Calculations on an O atom (bonded to 2 In and 1 Ga; 3.48 Å from the defect) at an O vacancy (charge 0; the missing O was bonded to 2 In and 1 Zn; nearest metals In at 1.3 Å, In at 2.2 Å, Zn at 2.8 Å, Ga at 3.2 Å and In at 3.5 Å) in amorphous In-Ga-Zn oxide (In:Ga:Zn = 3:1:1) with HSE06 on r2SCAN geometries (remark: such values missed their lab check; a learned potential made the glass; includes a lasting rearrangement of the glass) yield a ¹⁷O quadrupole coupling constant (C_Q) of 4.72 MHz.
With hybrid DFT (HSE06), we obtain for a Hf atom (bonded to 5 O at 2.02 to 2.46 Å and 1 Hf at 3.43 Å; 1.7 Å from the defect's centre; 4.4 Å into the amorphous HfO2 from the interface) at an O vacancy (charge 0; 3.1 Å into the amorphous HfO2 from the interface) in a stack of a-HfO2/a-Al2O3 stack (remark: one small model of the interface) an IAO atomic charge of hafnium in the electronic ground state of 1.20 e.
With DFT (r2SCAN), we obtain for a Ga atom (bonded to 5 O; 3.87 Å from the defect) at an O vacancy holding two H (charge 0; as two H on metals; the missing O was bonded to 1 In and 2 Ga; nearest metals Ga at 1.9 Å, Ga at 2.0 Å, In at 2.2 Å, In at 3.2 Å and Ga at 3.2 Å) in indium gallium oxide (amorphous, 1 In per 1 Ga) (remark: such values missed their lab check; a learned potential made the glass) a ⁷¹Ga quadrupole coupling C_Q (eQV_zz/h) of 33.3 MHz and an electric-field-gradient (EFG) asymmetry η of 0.29.
Calculations on a (111) superlattice of perovskite SrTiO3 and LaAlO3 (2 and 2 cation planes in turn, stress-free, space group R3, pseudocubic axes a ≤ b ≤ c) with PBEsol on r2SCAN+rVV10 geometries (remark: not checked against measurements; functionals give different space groups) yield a mean Z*aa(O) of -2.73 e, a mean Born effective charge Z*bb of O of -2.73 e and an average dynamical effective charge of oxygen in the c direction of -2.73 e.
With r2SCAN+rVV10, we obtain for the removal of one surface atom as SiF(g) on Si0.5Ge0.5(100), with OH on each dimer's Si and H on its Ge, on alternate sides of the row, after replacing 0.8 OH per nm² by F (1.23 nm² slab cell) (remark: not checked against measurements; an upper bound; one random arrangement of the alloy) an energy required for removal at the least strongly held site found, any ligands being taken from the surface of 6.05 eV.
Calculations on the bond scission of adsorbed BH2I that gives BHI* and H* on copper (111) with optB88-vdW//rev-vdW-DF2 (remark: the same calculation in rev-vdW-DF2 missed its lab check; only an estimate, as no saddle converged; a reactant or product has no intact minimum) yield an ETS − E(gas-phase reactant) of -0.35 eV.
Calculations on interstitial O in wurtzite GaN (space group P63mc) with hybrid DFT (HSE06) (remark: a lower state may be missing; the host's gap may be too narrow; this method missed its lab check) yield a (+1/0) thermodynamic transition level above the valence band edge of 1.15 eV, a donor ionization energy (+1/0) of 2.06 eV, a (0/-2) thermodynamic transition level above the valence band edge of 2.79 eV and a (0/-2) thermodynamic transition level below the conduction band edge of 0.42 eV.
Calculations on the bond scission of adsorbed Ni(CH2CHCH2)2 that gives Ni(CH2CHCH2)(CH2CHCH)* and H* on nickel (111) with rev-vdW-DF2 (remark: this method missed its lab check; it probably has a faster way to split) yield a transition-state energy relative to the adsorbed reactant of 0.53 eV and an ETS − E(gas-phase reactant) of -1.54 eV.
With hybrid DFT (HSE06), we obtain for interstitial O near the interface of amorphous HfO2 on amorphous In3GaZn2O8 (1.8 Å into the amorphous In3GaZn2O8 from interface 1, bonded to 1 Hf + 1 O at charge +2, bonded to 1 Hf + 2 Zn at charge -2) (remark: one site in one model; a metastable level; its depth differs with its charge; this method missed its lab check; includes rebonding) an optical (vertical) transition level ε_opt(-1→-2) with respect to the valence band maximum of amorphous In3GaZn2O8 of 2.81 eV, an E_relax after vertical transition (-1 → -2) of 1.57 eV, an optical (vertical) transition level ε_opt(-2→-1) with respect to the valence band maximum of amorphous In3GaZn2O8 of -0.04 eV, an E_relax after vertical transition (-2 → -1) of 1.28 eV and a mass-weighted structural difference between the equilibrium geometries in charge states -1 and -2 of 6.1 amu^½ Å.
Calculations on a missing silicon atom (V_Si) in zircon (ZrSiO4) (most stable geometry for each charge state) with DD-r2SCAN (remark: the same atoms are lower as another defect; a doubtful state; the supercell may bias an open shell's anisotropy; not checked against measurements) yield a minimum principal component of the elastic dipole tensor for q = 0 (positive = expansive) of -2.7 eV, a median of the three elastic dipole tensor eigenvalues for the defect with charge 0 (positive when the crystal tends to expand) of 7.6 eV and a largest eigenvalue of the defect force-dipole tensor at charge 0 (positive when the defect expands the lattice) of 13.6 eV.
Calculations on substitutional tungsten on the hafnium site paired with a missing zirconium atom (W_Hf–V_Zr) in HZO (space group No. 7) (ordered alloy, ground-state structure in each charge state) with DD-r2SCAN (remark: the supercell may bias an open shell's anisotropy; not checked against measurements) yield a lowest diagonal component of the elastic dipole tensor in its principal axes, for charge state -4 and a Fermi level at the valence band edge (positive if it swells the crystal) of 0.9 eV, a middle principal elastic dipole moment at charge -4, Fermi level at VBM (sign convention: positive expands the crystal) of 15.9 eV and a largest eigenvalue of the defect force-dipole tensor at charge -4, with the Fermi level at the valence band edge (positive when the defect expands the lattice) of 17.9 eV.
With DD-PBE0, we obtain for nitrogen incorporated in place of oxygen in an amorphous In-Zn-O network (In-to-Zn ratio of 1 to 3) (site: O, original neighbors: Zn 1.93 Å, Zn 1.96 Å, In 2.17 Å, Zn 2.19 Å) (remark: a learned potential made the glass; not checked against measurements, and a related check on crystals missed; a single hole may be bound too weakly; one site in one model) a correlation energy U including structural relaxation of -0.23 eV.